Computed values

- zincite (zinc(II) oxide), complex formed by a Cu dopant on a Zn site and a Si dopant on a Zn site, charge +2, spin 1/2, about C1 symmetry, nucleus: Si with 4 O at 1.64 to 1.67 Å, part of the defect, 3.54 Å from the atom with the most spin: DD-PBE0 on HSE06 geometries net spin on the atom (in its Voronoi cell) 0.000 electrons
- sublimation Ag2(C10H19N2)2(s) → Ag2(C10H19N2)2(g) (C10H19N2 has SMILES CC(C)(C)N=C1CCC(C)(C)[N-]1), P21/c phase, molecular solid, 2 formula units in each primitive cell: r2SCAN-D4//rev-vdW-DF2 (remark: the same calculation in rev-vdW-DF2 missed its lab check on differences between like compounds) sublimation enthalpy at 298 K 146.4 kJ/mol
- V_O defect in the interface region of Al2SiO5 on GaN(0001), interface 2, GaN (000-1) (N face)/amorphous Al2SiO5, d = 4.8 Å into the Al2SiO5, site bonded to 3 Al atoms, Fermi level at the VBM of GaN, against O2 molecules: HSE06 hybrid DFT (remark: one site in one model; not converged with the cell's size; not checked against measurements) formation energy (charge 0) 6.16 eV
- a-InGaZnO (In:Ga:Zn = 1:1:2), O atom (neighbours Zn at 1.91 Å (which has 4 O), Zn at 2.05 Å (5 O), In at 2.16 Å (5 O), In at 2.42 Å (5 O); 2.99 Å from the defect) at an O vacancy holding two H (charge 0; as two H on metals; the missing O was bonded to 2 In and 2 Zn; nearest metals Zn at 1.8 Å, In at 2.2 Å, In at 2.4 Å, Zn at 2.6 Å and Ga at 3.3 Å): LAK on r2SCAN geometries (remark: such values missed their lab check; a learned potential made the glass) quadrupole coupling C_Q of ¹⁷O 1.01 MHz, field-gradient asymmetry η 0.64